{"formula": "κ-AlCo3C (310)", "xc": "DFT (r2SCAN)", "work function [eV]": 4.7}
{"formula": "LiIr4Bi12", "sg": "Im-3", "case": "(110) surface", "xc": "r2SCAN+rVV10", "work function [eV]": 4.2}
{"formula": "AgRhGd2 (110)", "sg": "P4/mmm", "xc": "DFT (r2SCAN)", "work function [eV]": 3.2}
{"formula": "Cs", "sg": "Im-3m", "case": "(110) surface", "xc": "r2SCAN+rVV10", "work function [eV]": 2.1, "lab value": "work function 2.18 eV (bcc, single crystal, (110) face)"}